Crystal  Case  Functional  CN_eff(Y)  Average length of bonds to Y [Å]  CN_eff(Hf)  Average length of bonds to Hf [Å]  CN_eff(Zr)  Average length of bonds to Zr [Å]
Hf₀.₅Zr₀.₅O₂:(Y,Ta) in the polar Pca2₁ phase, on 6.25% and 6.25% of cation sites respectively  clamped to the polar phase's (001) plane at -2% biaxial strain, in its own lowest orientation, one quasi-random Hf14Zr14Y2Ta2O64 cell  r2SCAN+rVV10  6.7  2.256  6.7  2.131  6.7  2.144
Hf₀.₅Zr₀.₅O₂:(Y,P) in the polar Pca2₁ phase, on 3.12% and 3.12% of cation sites respectively  stress-free, one quasi-random Hf15Zr15YPO64 cell  r2SCAN+rVV10  6.7  2.265  6.6  2.124  6.6  2.141